Computed values

Ta3MoSi2C2 in P3m1, same cell size and shape as Ta3MoGa2C2 by r2SCAN => phonon-limited in-plane resistivity ρab at 300 K 41.94 uOhm cm, ρc (phonon-limited, 300 K) 101.2 uOhm cm, EPC constant λ 1.039, electron mean free path at 300 K 2.877 nm
Zr4CN3 in I4/mmm by r2SCAN => phonon-limited in-plane resistivity ρab at 300 K 12.70 uOhm cm, ρc (phonon-limited, 300 K) 25.55 uOhm cm, EPC constant λ 0.593, electron mean free path at 300 K 7.068 nm
Sr2ZnAl in R3m by r2SCAN => phonon-limited in-plane resistivity ρab at 300 K 32.91 uOhm cm, ρc (phonon-limited, 300 K) 55.38 uOhm cm, EPC constant λ 0.394, electron mean free path at 300 K 5.056 nm
BaPtZn in P-6m2 by r2SCAN => phonon-limited in-plane resistivity ρab at 300 K 15.25 uOhm cm, ρc (phonon-limited, 300 K) 32.46 uOhm cm, EPC constant λ 0.231, electron mean free path at 300 K 13.76 nm
SrHfCu4Al2 in P-6m2, on the lattice of CaHfCu4Al2 by r2SCAN => phonon-limited in-plane resistivity ρab at 300 K 18.26 uOhm cm, ρc (phonon-limited, 300 K) 101.9 uOhm cm, EPC constant λ 0.306, electron mean free path at 300 K 7.154 nm
Zr6N in P-31m by r2SCAN => phonon-limited in-plane resistivity ρab at 300 K 100.1 uOhm cm, ρc (phonon-limited, 300 K) 80.03 uOhm cm, EPC constant λ 0.609, electron mean free path at 300 K 3.448 nm
La-Co-Al compound LaCoAl5 in P4/mmm by r2SCAN => phonon-limited in-plane resistivity ρab at 300 K 10.13 uOhm cm, ρc (phonon-limited, 300 K) 44.33 uOhm cm, EPC constant λ 0.245, electron mean free path at 300 K 14.34 nm
Pd-In-Sn compound PdInSn in P4_2/mmc by r2SCAN => phonon-limited in-plane resistivity ρab at 300 K 10.16 uOhm cm, ρc (phonon-limited, 300 K) 11.10 uOhm cm, EPC constant λ 0.377, electron mean free path at 300 K 13.49 nm
lanthanum cobalt iodide (La2Co2I) in P-6m2 by r2SCAN (remark: doubtful) => phonon-limited in-plane resistivity ρab at 300 K 116.2 uOhm cm, ρc (phonon-limited, 300 K) 4906 uOhm cm, EPC constant λ 0.603, electron mean free path at 300 K 2.058 nm
Pt-Zn-Al compound Pt2ZnAl in P4/mmm by PBEsol => phonon-limited in-plane resistivity ρab at 300 K 6.656 uOhm cm, ρc (phonon-limited, 300 K) 4.039 uOhm cm, EPC constant λ 0.300, electron mean free path at 300 K 26.86 nm
V-Pd compound VPd in P4/mmm by r2SCAN => phonon-limited in-plane resistivity ρab at 300 K 20.36 uOhm cm, ρc (phonon-limited, 300 K) 14.43 uOhm cm, EPC constant λ 0.471, electron mean free path at 300 K 4.817 nm
barium strontium silver germanide (BaSrAgGe) in R3m by PBEsol (remark: doubtful) => phonon-limited in-plane resistivity ρab at 300 K 115.3 uOhm cm, ρc (phonon-limited, 300 K) 412.1 uOhm cm, EPC constant λ 0.542, electron mean free path at 300 K 2.581 nm